Simulation summary

PET-OMat-S (machine-learned potential) gives a neutral V_Ti center (site 2 of 2) in ordered Hf0.2Ti0.8C in C2/m (30-atom cell, chemical potentials of the pure elements) a defect formation energy of 8.54 eV.